| crystal | symmetry | case | theory | substitutional energy [eV] |
|---|---|---|---|---|
| PtPd3Bi8 | R-3 | Ag_Bi (next to 1 Bi and 3 Pd), 1 of 16 replaced | hybrid DFT (HSE06) | 0.96 |